Calculated properties

DFT (PBEsol) predicts that rhombohedral YSc3Ga3N7 (R3m) (at the lattice parameters of YSc3In3N7) has a m_e* of 0.37 m0.
DFT-LDA predicts that monoclinic YGaAl2N4 (Pm) (at the lattice parameters of InGaAl2N4) has a m_e* of 0.29 m0.
PBE+D3(BJ) gives tetragonal Si2CO2 (I-4m2) a m_e* of 0.61 m0.
DFT (PBE) predicts that monoclinic ordered GeS0.5Te0.5 (Cm) (under biaxial strain of -3% in the (100) plane, other dimensions fixed) (remark: doubtful) has a m_e* of 0.27 m0.
rev-vdW-DF2 predicts that orthorhombic ordered W0.25Mo0.75S2 (Pmm2) (under biaxial strain of +1.5% in the (010) plane, other dimensions fixed) has a m_e* of 0.65 m0.
DFT (r2SCAN) gives tetragonal ordered Zn2Ge0.5Si0.5O4 (I-4) (under uniaxial strain of +1% in the [110] direction) a m_e* of 0.32 m0.
DFT-LDA gives tetragonal CuInGeS4 (I-4) (biaxially strained by +1.2% in the (001) plane) a m_e* of 0.19 m0.
DFT (PBE) predicts that monoclinic La4N3F3 (P2/m) has a m_e* of 0.62 m0.